Simulation summary

monoclinic HfO2(010) between TiN(001) electrodes, N atom (bonded to 5 Ti at 2.09 to 2.15 Å and 1 La at 2.84 Å; bonded to the added La; in the electrode's outer plane) at La on Hf's site (2.8 Å into the monoclinic HfO2(010) from the electrode's outer plane) in a stack; PBEsol ΔSCF on r2SCAN geometries (remark: atoms' shifts narrowly missed their lab check; one small model of the interface; the stack has a lower, rebuilt form); N 1s chemical shift relative to the same atom in the absence of the defect: -0.01 eV; N 1s core-level shift in the initial-state approximation, with respect to the same atom in the absence of the defect: -0.01 eV; final-state relaxation contribution to the N 1s BE shift vs. the same atom with no defect: 0.00 eV
amorphous Al2O3 surface bearing 7.2 OH groups per nm², reaction O-H* + Mo(MeCp)(CO)2(NO) → O-Mo(CO)2(NO)* + MeCpH (Mo(MeCp)(CO)2(NO) = dicarbonyl(methylcyclopentadienyl)(nitrosyl)molybdenum), 1.11 nm² supercell, gas pressure 10 Pa; transition-state theory on HSE06-D3(BJ)//r2SCAN+rVV10 (remark: r2SCAN+rVV10 missed its lab check on sticking probabilities; a higher saddle may lie on the way; crowded by its periodic images; one patch of a glass that a learned potential made; the slab has a lower form; with estimated vibrations); log10 of the site-normalised net rate (s⁻¹) at 150 °C, parallel reactions not considered: -6.1; log10 of the site-normalised net rate (s⁻¹) at 250 °C, parallel reactions not considered: -4.5; log10 of the site-normalised net rate (s⁻¹) at 350 °C, parallel reactions not considered: -3.8; log10 of the site-normalised net rate (s⁻¹) at 450 °C, parallel reactions not considered: -3.5
monoclinic HfO2, native O interstitial, charge +1, spin 1/2, about C1 symmetry, nucleus: Hf with 7 O at 2.04 to 2.29 Å, 3.58 Å from the atom with the most spin; HSE06 hybrid DFT (remark: the isotropic part lacks core polarization); ¹⁷⁷Hf isotropic hyperfine parameter a_iso: -4.85 MHz; ¹⁷⁷Hf anisotropic hyperfine parameter b (A∥ = a + 2b): -0.08 MHz
InGaZnO4 quenched into the amorphous state at 3 K ps⁻¹, Zn atom (bonded to 5 O; 3.68 Å from the defect) at interstitial H (charge +1; as a hydroxyl; nearest metals In at 2.6 Å, Zn at 2.6 Å, In at 2.6 Å, Ga at 2.7 Å and Zn at 2.9 Å); LAK on r2SCAN geometries (remark: such values missed their lab check; a learned potential made the glass; includes a lasting rearrangement of the glass); C_Q(⁶⁷Zn): 14.2 MHz
TaN (P-6m2), V_Ta–C complex, C with 1 NN N, host N off-site, incl. E_f(V_Ta), relative to diamond and pure Ta; RPBE on rescaled r2SCAN geometries (remark: not checked against measurements); E_sol (no ZPE): 5.83 eV
reaction Ru(PhEt)(chd)* → Ru(cyclo[C(CHCH3)CHCHCHCHCH])(chd)* + H* on Ru(0001) precovered with 7.5 O per nm², 1.59 nm² cell, PhEt: ethylbenzene, chd: 1,3-cyclohexadiene; r2SCAN+rVV10//rev-vdW-DF2 (remark: the same calculation in rev-vdW-DF2 missed its lab check on clean surfaces' barriers); E_TS − E_IS, with the adsorbed reactant as initial state: 0.35 eV; change in transition-state energy from the clean surface, with both energies relative to the gas: 0.52 eV
Cu (111), bare, reaction Ru(EtCp)2 → C14H17Ru* + H* (by C-H scission; Ru(EtCp)2 = bis(ethylcyclopentadienyl)ruthenium) at a full inhibitor layer of trichloro(propyl)silane (bound by Si(nPr)Cl3 → SiC3H7Cl2* + Cl*; 2.0 per nm²), less one molecule per cell,, cell footprint 1.48 nm²; rev-vdW-DF2//r2SCAN+rVV10 (remark: not checked against measurements; the inhibitors move aside, over an unknown barrier); reaction energy with the products still adsorbed, referenced to the separated reactants: -0.59 eV
methylated a-SiO2 (SiOCH model) with 2.8 Si-CH3 and 1.4 OH per nm², reaction HCOOH → O2CH* + H* (by O-H scission, opening one of the surface's Si-O bonds), 1.45 nm² supercell, gas pressure 10 Pa; transition-state theory on rev-vdW-DF2//r2SCAN+rVV10 (remark: this method missed its lab check on sticking probabilities; one patch of a glass that a learned potential made; the slab may have a lower form; with estimated vibrations); log10 of the forward rate constant from the adsorbed state (s⁻¹) at 250 °C: -3.9
reaction tmm* → CH2C(CH)CH2* + H* on Mo/N-terminated β-Mo2N(001), tmm: trimethylenemethane; rev-vdW-DF2 (remark: not checked against measurements; the program warned about an electronic state); reaction energy at infinite separation of the adsorbed species: -0.02 eV
the gas-phase dissociative electron attachment e⁻ + BMe(OH)2 → B(OH)2⁻ + CH3; CCSD(T)//ωB97X-D3(BJ) (remark: not checked against measurements); thermochemical onset at 0 K: 3.91 eV
gas-phase dissociative electron attachment e⁻ + AlMe(vinyl) → AlMe + C2H3⁻; CCSD(T)//ωB97X-D3(BJ) (remark: not checked against measurements); thermochemical onset at 0 K: 1.53 eV
In-Ga-Zn oxide (amorphous, 1:3:6 metal atomic ratio), O atom (bonded to 1 In, 1 Ga and 1 Zn; 3.33 Å from the defect) at interstitial H (charge +1; as a hydroxyl; nearest metals Ga at 2.4 Å, Zn at 2.6 Å, Zn at 2.7 Å, Zn at 2.8 Å and Ga at 3.2 Å); r2SCAN meta-GGA (remark: not checked against measurements; a learned potential made the glass; without the cell's charged background, about 0.2 eV higher per unit of positive charge; with the core hole its sign may differ); O 1s binding energy shift without final-state effects, relative to the O average in the defect-free film: -0.52 eV; initial-state oxygen 1s core-electron binding energy minus that of the same atom without the defect: -0.02 eV
β-Ga2O3 (C2/m) with Ti on 2.5% of the Ga sites (9.5×10²⁰ cm⁻³), periodic array of neutral dopants, site beside 6 O, at the undoped r2SCAN lattice, no spin-orbit coupling; LAK on r2SCAN geometries (remark: not checked against measurements; dopant states pin the Fermi level, so the carrier count is an estimate); mean energy of the lowest minority-spin Ti d level in the conduction band (above the valence band edge): 5.30 eV; bottom of the lowest minority-spin Ti d level in the conduction band (above the valence band edge): 5.17 eV; top of the lowest minority-spin Ti d level in the conduction band (above the valence band edge): 5.40 eV; filling of the lowest minority-spin Ti d level in the conduction band: 0.0 %; share on Ti of the lowest minority-spin Ti d level in the conduction band: 77 %
model native oxide of Mo: a-MoO3, 4.1 OH nm⁻², reaction MoO2Br2 → MoO2Br* + Br*, 1.46 nm² supercell, gas pressure 10 Pa; transition-state theory on ωB97M-V//r2SCAN+rVV10 (remark: r2SCAN+rVV10 missed its lab check on sticking probabilities; from a constrained structure, not a true saddle; one patch of a glass that a learned potential made; the product can fall back, so it assumes a further step that takes 1 s; with estimated vibrations); log10 of the site-normalised net rate (s⁻¹) at 150 °C, parallel reactions not considered: -10.5; log10 of the site-normalised net rate (s⁻¹) at 250 °C, parallel reactions not considered: -11.2; log10 of the site-normalised net rate (s⁻¹) at 350 °C, parallel reactions not considered: -11.7; log10 of the site-normalised net rate (s⁻¹) at 450 °C, parallel reactions not considered: -12.0
Si, interstitial As diffusion, path: the lowest for long-range travel, charge -1; r2SCAN meta-GGA (remark: this method missed its lab check); pressure derivative of the migration barrier, dE_m/dP: 1.3 Å^3; dE_m/dε for in-plane biaxial strain, (001) plane (ε > 0 in tension, min. over orientations): -114 meV/%; biaxial strain sensitivity of the activation energy for migration, (001) plane, tension positive, signed maximum over orientations: 198 meV/%; minimum strain derivative of the migration barrier over orientations, uniaxial stress along [110] (tensile strain positive): -57 meV/%; largest (most positive) strain coefficient of the migration energy among orientations, under uniaxial tension along [110]: 110 meV/%
gas-phase reaction SiH3Cl + NH3 → SiH2Cl(NH2) + H2; ωB97M-V//PBE0-D3(BJ); ΔH_298K for the reaction: -54.9 kJ mol⁻¹; reaction Gibbs free energy at 298 K and 1 bar: -49 kJ mol⁻¹; reaction Gibbs free energy at 500 K and 1 bar: -47 kJ mol⁻¹; reaction Gibbs free energy at 700 K and 1 bar: -45 kJ mol⁻¹
the aqueous cleavage of the Si-Si bond of Si(SiH3)(OH)2-SiH3 (a cluster model of silicon) by H2F3⁻, 3 further explicit waters, etchant at 1 mol/L, an alternative to the lowest path found, associative path; ωB97M-V/SMD//B3LYP-D4 (remark: this method missed its lab check); Gibbs energy of activation at 25 °C taken as the largest increase from the reactants or any preceding minimum: 59.0 kJ mol⁻¹
polar orthorhombic ZrO2, As at the O position, 4a site, nearest neighbours 3 Zr + 1 O, d_avg = 2.23 Å; r2SCAN with HSE06 band edges (remark: a further charge may be stable; this method missed its lab check); highest stable charge q: 5 e; q_min (lowest stable charge state): -1 e
SiC (P6_3mc), Li occupying an interstitial site at a (5,3)-type triple Shockley fault lying in the (0001) plane, 4H polytype, Zhdanov symbol read towards the Si-terminated face, charge state q = +1; r2SCAN (VASP) (remark: not checked against measurements; uncertain by about 0.01 eV from the potential step across the fault); ΔE_seg (most stable site in or adjacent to the polar fault vs. the side where the guest is lower in energy, < 0 if bound): 0.066 eV
I_W defect 3.1 Å beneath the Si-terminated surface of tetragonal WSi2(112); r2SCAN+rVV10 on rescaled rev-vdW-DF2 geometries (remark: the same calculation in rev-vdW-DF2 missed its lab check on pure metals; metastable, as a structure with a displaced host atom lies over 1 eV lower); E_sub (I from HI(g) − ½H2(g), W to W(s)): 6.80 eV
the gas-phase ion-pair formation e⁻ + SiCl3(NCO) → SiCl3⁺ + NCO⁻ + e⁻; B2GP-PLYP-D3(BJ)//ωB97X-D3(BJ) (remark: not checked against measurements); thermochemical onset at 0 K: 9.40 eV
single Fe atom on freestanding graphene containing a 21.8° tilt grain boundary composed of 5-7 rings, adsorption site, 96-atom periodic sheet; r2SCAN+rVV10; Φ (atom side): 3.85 eV
wurtzite BeO, oxygen divacancy, lowest-energy configuration for each charge state; HSE06 hybrid DFT (remark: not checked against measurements); trap level E_t − E_v (2+/+): 3.95 eV; dε(+2/+1)/dP, referenced to the VBM: -23 meV/GPa; pressure coefficient of E_C − ε(+2/+1): 73 meV/GPa
aqueous cleavage of the Si-P bond of SiH2(OH)-PH2 (a cluster model of phosphorus-doped silicon) by F⁻, 3 extra explicit H2O, [etchant] = 1 M, associative pathway; ωB97M-V/SMD//B3LYP-D4 (remark: this method missed its lab check); electronic energy of the product complex relative to the isolated reactants: -96.0 kJ mol⁻¹
gas-phase dissociative electron attachment e⁻ + WO2(NMe2) → WO(NMe2) + O⁻; ωB97M-V//ωB97X-D3(BJ) (remark: not checked against measurements); thermochemical onset at 0 K: 5.98 eV
bare (111)-oriented iridium surface, N atom (bonded to O, and to 3 Ir of the surface) of intact adsorbed NO, coverage = 0.98/nm2; PBEsol ΔSCF on r2SCAN+rVV10 geometries (remark: not checked against measurements); E_B(N 1s) + Φ(adsorbate-free surface) − E_B(N 1s of N bonded to 3 H in gas-phase NH3): 0.89 eV
gaseous Sb(NMe2)3, name: tris(dimethylamido)antimony; PBE0-D3(BJ)//ωB97X-D3(BJ) (remark: not checked against measurements; the ion is at best metastable); adiabatic electron affinity: -0.21 eV; first VDE of the corresponding monoanion: 0.75 eV
β-Si3N4, P at the Si position complexed with P at the Si position, charge +1, spin 1/2, about C1 symmetry, nucleus: P with 4 N at 1.68 to 2.08 Å, part of the defect and with the most spin; HSE06 hybrid DFT (remark: this charge is never the stable one; the isotropic part lacks core polarization); isotropic ³¹P hyperfine coupling constant: 3190 MHz; dipolar ³¹P hyperfine coupling T (A∥ = A_iso + 2T): 150 MHz
Rh (Fm-3m), migration of a substitutional Pt impurity atom into a neighboring V_Rh, 2.69 Å hop along (0, 0.5, 0.5) in fractional coordinates; RPBE (remark: not checked against measurements); forward hop barrier: 1.56 eV
Ni, Y at a substitutional site; RPBE (remark: this method missed its lab check); change in defect formation energy at -1.5% volumetric strain under hydrostatic deformation: 244 meV; change in defect formation energy at +1.5% volumetric strain under hydrostatic deformation: -237 meV; strain-induced change in formation energy, (111) biaxial strain of -2%: 463 meV; strain-induced change in formation energy, (111) biaxial strain of +2%: -450 meV; strain-induced shift in formation energy, uniaxial stress along [100], ε = -1%: 45 meV; strain-induced shift in formation energy, uniaxial stress along [100], ε = +1%: -47 meV
O vacancy near the interface of m-HfO2(001) on a-SiO2, 5.9 Å into the monoclinic HfO2 layer from interface 2, 3-fold coordinated by Hf; r2SCAN meta-GGA (remark: one site in one model; the same calculation in HSE06 missed its lab check); effective correlation energy U_eff at charge state +1: 0.45 eV; effective correlation energy U_eff at charge state 0: 1.09 eV; effective correlation energy U_eff at charge state -1: 0.19 eV
wz-GaN:Zn,Si with 8.33% Zn and 8.33% Si as percentages of all cation sites, (0001) layer biaxially strained by 0%, one Ga40Zn4Si4N48 quasirandom cell, no configurational averaging; DFT-LDA (remark: not checked against measurements); thickness-extensional coupling factor squared, k_t²: 1.5 %